[PBE] nickel disilicide(0001) (P-3m1, #164), 5.3 Å film (remark: doubtful): electronic density of states near the Fermi level (within about 0.2 eV) = 0.894 states/eV per atom
[PBE] ordered Ge0.25Si0.75O2 (P2/m, #10), neutral vacancy on the silicon sublattice (VSi) (site 2 of 2), 48-atom cell (remark: doubtful: the moment doesn't fit the electron count, so bands are partly filled on this k-mesh): net spin magnetization integrated over the cell = 2.666 μB, maximum spin magnetic moment on a single atom = 0.288 μB
[SevenNet-0 (machine-learned potential)] LaNi2SiGe (I4mm), (110) surface, 8.2 Å film: γ_surf = 1.02 J/m^2
[PBE] cubic lanthanum(III) oxide (Ia-3, #206), scandium on the lanthanum site (ScLa) (site 2 of 2), 1 in 16: lattice parameter a = 11.31 Å, average distance from the dopant site to its 6 nearest neighbors = 2.226 Å, volumetric strain based on volume per atom = -2.373 %
[PBE+D3(BJ)] antimony(III) phosphate (P2_1/m, #11), two-dimensional crystal, 1 layer: ionisation energy = 6.68 eV
[PW91] Cr1 H1 Ti1(010) (Amm2, #38), 6.4 Å film (remark: doubtful): electronic density of states near the Fermi level (within about 0.2 eV) = 0.984 states/eV per atom
[vdW-DF] ordered Mg0.2Cd0.8Se0.4Te0.6(100) (I-4m2, #119), 6.7 Å film: computed Eg = 1.55 eV
[LDA] hexagonal La2O2S (P-3m1), (10-11) surface, 6.2 Å film: electron affinity (EA) = 1.99 eV